Q: What does r2SCAN+rVV10 give for Na2Ba(O2)2 (C2/m)?
A: The ΔHf is -1.60 eV atom⁻¹.